DFT results

Q: What does r2SCAN+rVV10 give for a-Ta–Hf–Al–O (16.8 at.% Ta, 7.9 at.% Hf, 7 at.% Al and 68.3 at.% O) (remark: a learned potential made the glass)?
A: The density (d) is 7.338 g cm⁻³, the Young's modulus of elasticity is 115 GPa, the mean cationic coordination number ⟨CN⟩ is 5.64, the mean bond length ⟨d⟩ is 1.980 Å and the ΔE_form is -3.22 eV/atom.

Q: What does r2SCAN+rVV10 give for a-Hf–Al–O–N (33.4 at.% Hf, 1.8 at.% Al, 55.8 at.% O and 9.1 at.% N) (remark: a learned potential made the glass)?
A: The density (d) is 9.558 g cm⁻³, the Young's modulus of elasticity is 162 GPa, the mean cationic coordination number ⟨CN⟩ is 6.24, the mean bond length ⟨d⟩ is 2.105 Å and the ΔE_form is -3.41 eV/atom.

Task: estimate the r2SCAN+rVV10 result for a-AsTeS (atomic ratio As:Te:S = 5:78:17) (remark: a learned potential made the glass).
Answer: density (d) 5.324 g cm⁻³, Young's modulus of elasticity 20.3 GPa, mean coordination 2.28, mean bond length ⟨d⟩ 2.719 Å and ΔE_form 0.115 eV/atom

Task: estimate the r2SCAN+rVV10 result for a-SnSe9 (remark: a learned potential made the glass).
Answer: density (d) 4.415 g cm⁻³, Young's modulus of elasticity 13.6 GPa, mean coordination 2.21, mean bond length ⟨d⟩ 2.439 Å and ΔE_form -0.0127 eV/atom

Q: What does r2SCAN+rVV10 give for a-Ti–Nb–O (29.5 at.% Ti, 3.3 at.% Nb and 67.2 at.% O) (remark: a learned potential made the glass)?
A: The density (d) is 3.984 g cm⁻³, the Young's modulus of elasticity is 113 GPa, the mean cationic coordination number ⟨CN⟩ is 5.56, the mean bond length ⟨d⟩ is 1.936 Å and the ΔE_form is -3.24 eV/atom.

Q: What does r2SCAN+rVV10 give for a-Sn–Zn–W–O (20.7 at.% Sn, 8.6 at.% Zn, 5.2 at.% W and 65.5 at.% O) (remark: a learned potential made the glass)?
A: The density (d) is 6.426 g cm⁻³, the Young's modulus of elasticity is 97.2 GPa, the mean cationic coordination number ⟨CN⟩ is 5.50, the mean bond length ⟨d⟩ is 2.025 Å and the ΔE_form is -1.80 eV/atom.

Task: estimate the r2SCAN+rVV10 result for a-As2Se3 (remark: a learned potential made the glass).
Answer: density (d) 4.395 g cm⁻³, Young's modulus of elasticity 15.1 GPa, mean coordination 2.40 and ΔE_form -0.0329 eV/atom

Q: What does r2SCAN+rVV10 give for a-Y–Sc–Zr–Hf–O (24.4 at.% Y, 8.1 at.% Sc, 3.5 at.% Zr, 2.7 at.% Hf and 61.2 at.% O) (remark: a learned potential made the glass)?
A: The density (d) is 5.250 g cm⁻³, the Young's modulus of elasticity is 122 GPa, the mean cationic coordination number ⟨CN⟩ is 6.16, the mean bond length ⟨d⟩ is 2.223 Å and the ΔE_form is -3.80 eV/atom.

Q: What does r2SCAN+rVV10 give for a-Al–Nb–O (23.2 at.% Al, 12 at.% Nb and 64.8 at.% O) (remark: a learned potential made the glass)?
A: The density (d) is 3.803 g cm⁻³, the Young's modulus of elasticity is 113 GPa, the mean cationic coordination number ⟨CN⟩ is 4.92, the mean bond length ⟨d⟩ is 1.871 Å and the ΔE_form is -3.05 eV/atom.

Task: estimate the r²SCAN result for amorphous Co76B19Ni5 (remark: a learned potential made the glass).
Answer: density (d) 8.405 g cm⁻³, mean coordination 12.2, mean bond length ⟨d⟩ 2.402 Å and ΔE_form 0.0429 eV/atom

Q: What does r2SCAN+rVV10 give for a-In–W–Sn–Zn–O (17.5 at.% In, 6.8 at.% W, 6.4 at.% Sn, 5 at.% Zn and 64.3 at.% O) (remark: a learned potential made the glass)?
A: The density (d) is 6.761 g cm⁻³, the Young's modulus of elasticity is 96.3 GPa, the mean cationic coordination number ⟨CN⟩ is 5.48, the mean bond length ⟨d⟩ is 2.065 Å and the ΔE_form is -1.89 eV/atom.

Task: estimate the r2SCAN+rVV10 result for a-Sn–Zn–Al–W–O (18.7 at.% Sn, 9 at.% Zn, 4.7 at.% Al, 3.6 at.% W and 64.1 at.% O) (remark: a learned potential made the glass).
Answer: density (d) 6.148 g cm⁻³, Young's modulus of elasticity 111 GPa, mean cationic coordination number ⟨CN⟩ 5.32, mean bond length ⟨d⟩ 2.001 Å and ΔE_form -1.95 eV/atom